First-principles data

Crystal, Symmetry, Case, Functional, Result, observed
Y3Cu4Si4, Immm, -, r2SCAN, density 5.71 g/cm³; energy above competing phases 13 meV/atom; cohesive energy 4.91 eV/atom; states at Fermi level 0.20 per eV per atom, -
YAl2, Fd-3m, -, r2SCAN, density 3.92 g/cm³; energy above competing phases -93 meV/atom; cohesive energy 4.35 eV/atom; states at Fermi level 0.60 per eV per atom, density = 3.933 g/cm³ (X-ray density)
Cr4Sn3AsP8O32, Cm, -, r2SCAN+U, density 4.03 g/cm³; energy above competing phases 117 meV/atom; states at Fermi level 0.17 per eV per atom, -
RbCuTe3, P21/c, -, r2SCAN, density 4.95 g/cm³; energy above competing phases 85 meV/atom; cohesive energy 2.69 eV/atom, -
NpNi2Si2, I4/mmm, -, r2SCAN, density 9.06 g/cm³; energy above competing phases 17 meV/atom; cohesive energy 5.32 eV/atom; states at Fermi level 0.83 per eV per atom, -
lanthanum stannate (La2Sn2O7), P21/c, -, r2SCAN+rVV10, density 6.44 g/cm³; energy above competing phases 205 meV/atom; cohesive energy 5.89 eV/atom, -
BiAlTe, Pnma, -, r2SCAN+rVV10, density 6.30 g/cm³; energy above competing phases 0 meV/atom; cohesive energy 3.23 eV/atom, -
CrB-type LaGa, -, -, r2SCAN+rVV10, density 6.29 g/cm³; energy above competing phases -7 meV/atom; cohesive energy 4.32 eV/atom; states at Fermi level 0.67 per eV per atom, -
AlTa2O6, P42/mnm, -, r2SCAN, density 8.36 g/cm³; energy above competing phases 34 meV/atom; cohesive energy 7.13 eV/atom, -
Fe3CoAl4, P4/mmm, NSP calculation, r2SCAN, density 6.07 g/cm³; cohesive energy 4.33 eV/atom; states at Fermi level 1.118 per eV per atom, -
Li2TeI6, R-3, -, r2SCAN+D4, density 4.68 g/cm³; energy above competing phases -17 meV/atom, -
Tl2Te3O7, P-1, -, r2SCAN, density 6.77 g/cm³; energy above competing phases -1 meV/atom; cohesive energy 3.61 eV/atom, -
TbPdAl, P-62m, -, r2SCAN, density 8.16 g/cm³; energy above competing phases 11 meV/atom; states at Fermi level 0.64 per eV per atom, -
Ag2GeSeS2, Cmc21, -, r2SCAN, density 5.07 g/cm³; energy above competing phases 9 meV/atom; cohesive energy 3.29 eV/atom, -
NiAsO3, P1, -, r2SCAN+U, density 5.02 g/cm³; energy above competing phases 55 meV/atom, -
chalcopyrite ZnSiAs2, I-42d, -, r2SCAN+rVV10, density 4.76 g/cm³; energy above competing phases -112 meV/atom; cohesive energy 3.42 eV/atom, density = 4.7 g/cm³ (chalcopyrite)
GdVO3, Pnma, -, r2SCAN+U, density 7.38 g/cm³; energy above competing phases -71 meV/atom, "density = 7.41 g/cm³ (perovskite, from unit-cell volume)"
Cs4Ca3H10, I4/mmm, -, r2SCAN, density 3.07 g/cm³; energy above competing phases 4 meV/atom; cohesive energy 2.39 eV/atom, -
BaMg2P2, P-3m1, -, r2SCAN+rVV10, density 3.31 g/cm³; energy above competing phases -120 meV/atom; cohesive energy 3.72 eV/atom, -
NaAsS2, R-3, -, r2SCAN, density 2.74 g/cm³; energy above competing phases 24 meV/atom; cohesive energy 3.15 eV/atom, "NaAsS2 (monoclinic, P21/c): density = 2.86 g/cm³ (directly measured density)"
tetragonal strontium titanium oxide, I4/mcm, -, r2SCAN, density 5.12 g/cm³; energy above competing phases -46 meV/atom; cohesive energy 6.44 eV/atom, SrTiO3 (Pm-3m): density = 5.13 g/cm³ (synthetic)
LaPd3Pt2, Cmmm, -, r2SCAN, density 12.70 g/cm³; energy above competing phases -3 meV/atom; cohesive energy 5.32 eV/atom; states at Fermi level 0.77 per eV per atom, -
hexagonal cobalt monoxide, -, -, r2SCAN, density 5.40 g/cm³; cohesive energy 4.89 eV/atom, "CoO (Fm-3m): density = 6.44 g/cm³ (single crystal, 298 K), cohesive energy = 937 kJ/mol, or 4.86 eV per atom (heats of formation)"
ScHf6N8, Fm-3m, -, r2SCAN, density 11.30 g/cm³; energy above competing phases 28 meV/atom; cohesive energy 7.29 eV/atom; states at Fermi level 0.12 per eV per atom, -
Ba8Ca7HgMo8F56, P1, -, r2SCAN+U, density 4.69 g/cm³; energy above competing phases 40 meV/atom, -
PuCoSi2, P21/m, -, r2SCAN, density 9.23 g/cm³; energy above competing phases -30 meV/atom; cohesive energy 4.98 eV/atom; states at Fermi level 0.26 per eV per atom, -
Mg31GaGe16, I-43m, -, B3LYP, density 3.12 g/cm³; energy above competing phases 18 meV/atom, -
Hf4ON, P2/m, -, r2SCAN+rVV10, density 13.60 g/cm³; energy above competing phases 22 meV/atom; cohesive energy 7.41 eV/atom; states at Fermi level 0.39 per eV per atom, -
BaCdSn3, I4mm, -, r2SCAN, density 6.49 g/cm³; energy above competing phases 45 meV/atom; cohesive energy 2.98 eV/atom; states at Fermi level 0.37 per eV per atom, -
LiMgIn, P3m1, -, r2SCAN, density 3.92 g/cm³; energy above competing phases 46 meV/atom; cohesive energy 2.12 eV/atom; states at Fermi level 0.24 per eV per atom, -
Mg8Pd, I4/mmm, -, r2SCAN+rVV10, density 2.72 g/cm³; energy above competing phases 47 meV/atom; cohesive energy 2.24 eV/atom; states at Fermi level 0.30 per eV per atom, -
TiNb5C6, C2/m, -, r2SCAN, density 7.30 g/cm³; energy above competing phases -1 meV/atom; cohesive energy 7.59 eV/atom; states at Fermi level 0.35 per eV per atom, -